First-principles data

tetragonal strontium titanate, Ir_Ti, charge +1, spin 1, about C1 symmetry, nucleus: Sr with 12 O at 2.64 to 2.87 Å, 3.4 Å from the atom with the most spin / r2SCAN on HSE06 geometries (remark: some of the distortion may be the host's own; the isotropic part lacks core polarization) / isotropic ⁸⁷Sr hyperfine coupling a -1.11 MHz / axial ⁸⁷Sr hyperfine coupling b (A∥ = a + 2b) -0.18 MHz
monoclinic ZrO2 [P21/c], Nb on Zr's site next to Sr on Zr's site, charge 0, spin 1/2, about C1 symmetry, nucleus: Sr with 7 O at 2.34 to 2.47 Å, part of the defect, 2.38 Å from the atom with the most spin / HSE (remark: this charge is never the stable one; the isotropic part lacks core polarization) / isotropic ⁸⁷Sr hyperfine coupling a -16.0 MHz / axial ⁸⁷Sr hyperfine coupling b (A∥ = a + 2b) -5.05 MHz